First-principles data

- vitreous ZnSnO₃, reaction Zn-O + HCl → Zn-Cl + H-O of one molecule with one Zn-O bond, at one 1.93 Å bond picked as typical, with the attacked Zn bonded to 4 O, and the leaving O to 3 Zn and 1 Sn at angles of 110°, 119° and 126° to the bond: r²SCAN+rVV10 (remark: a learned potential made the glass; other bonds change too; the molecule falls apart with no barrier; the attacked bond doesn't fully break; the energy may include a settling of the glass) ZPE correction to the reaction energy (from the gas-phase molecule and pristine glass) 0.18 eV
- α-cristobalite SiO₂(101) terminated by 4.9 non-geminal single silanol groups per nm², reaction O-V(NMe2)3* → O-V(NMe2)(NMeCH2)* + HNMe2 (hydrogen transfer between ligands; following O-H* + V(NMe2)4 → O-V(NMe2)3* + HNMe2; the grafted V is bonded to one O of the surface), 1.63 nm² cell: r²SCAN+rVV10 (remark: the initial surface has a lower form; the reference surface isn't in its lowest form) zero-point correction to ΔE_rxn, to the separated products -0.03 eV
- Si(110) surface with all other surface sites capped by H, reaction SnCl4(g) → SnCl3* + Cl* (dissociative adsorption) at two top atoms that face each other across a trough (bare Si and bare Si), 1.25 nm² cell: r²SCAN+rVV10 difference in zero-point energy between the product and the separated reactants (product minus reactants) 0.04 eV
- α-Al₂O₃(0001) slab with a fluorinated surface holding 15.3 F per nm², ligand transfer F* + B(CH3)3 → CH3* + BF(CH3)2, which hands CH3 to a top Al atom (originally bonded to 3 O and 3 F), 1.37 nm² cell: r²SCAN+rVV10 (remark: a surface atom is also pulled from its site; the product has a lower form) zero-point energy correction to the reaction energy, from separated reactants to separated products -0.03 eV